First-principles data

Within PBEsol, MgMnTeO6 (P312) (remark: not the ground state) is found to have a lowest ω_opt(Γ) (< 0 if imaginary) of 171.9 cm-1.
Within optPBE-vdW, ordered In0.75Ga0.25P0.5Sb0.5 (Pmm2) is found to have a lowest ω_opt(Γ) (< 0 if imaginary) of 26.80 cm-1.